Crystal & Symmetry & Theory & Colour CIELAB (L*) & Colour CIELAB (a*) & Colour CIELAB (b*) & Colour CIELAB (C*) \\
\hline
rhombohedral Mg4PdAgAu2 & R-3m, rhombohedral & r2SCAN meta-GGA & 89 & -2 & -2 & 3 \\
rhombohedral Mg4CuZn2 & R-3m, rhombohedral & r2SCAN meta-GGA & 91 & -3 & 0.00 & 3 \\
Y2Pt4InGe3 & P-4m2 & r2SCAN meta-GGA & 73 & 4 & 6 & 8 \\
tetragonal Ni2AuAl2 & P4/mbm, tetragonal & r2SCAN meta-GGA & 79 & -1 & 0.00 & 1 \\